Computed values

| Compound | Space group | System | Theory | Lowest principal plasma energy [eV] | Optical transmission window width above the lowest-energy plasmon [eV] | Reflectance at 633 nm [%] | Localized surface plasmon resonance quality factor −ε_1/ε_2 at 633 nm | L* | CIE a* |
|---|---|---|---|---|---|---|---|---|---|
| trigonal F2NSc2 | No. 164 | wavelength: 633, thickness: 10 | PBE | 0.14 | 0.17 | 46 | 0.00 | 53 | 18 |